First-principles data

With r2SCAN+rVV10, we obtain for orthorhombic CuGeO3 an E_f of -1.40 eV per atom.